{"formula": "initially bare InP(110), after adsorbing 1.4 H per nm²", "case": "1.47 nm² cell", "xc": "r2SCAN+rVV10", "remark": "from a provisional projection", "ICOHP(H-P), mean for added H bonded to 1 P [eV]": -6.31, "mean hydrogen–phosphorus bond order (ICOBI) for added hydrogen bound to 1 P": 0.96}